[r²SCAN] SrLa2BeO5 [I4/mcm]: E_form = -3.35 eV atom⁻¹
[r2SCAN+rVV10] TlCoMn3O8 [R-3m]: E_form = -1.78 eV atom⁻¹
[r²SCAN] Mn2Ni4GaAl [P4/mmm]: E_form = -0.45 eV atom⁻¹
[r2SCAN+rVV10] Cs3CuO3 [P63/m]: E_form = -1.19 eV atom⁻¹
[r²SCAN] WRu3Ga2 [I4/mmm]: E_form = -0.32 eV atom⁻¹
[r²SCAN] Cs2RhF7 [Fmmm]: E_form = -2.16 eV atom⁻¹
[r²SCAN] SrLaZn2 [Fm-3m]: E_form = -0.24 eV atom⁻¹
[r²SCAN] UTc2C2 [P-3m1]: E_form = -0.12 eV atom⁻¹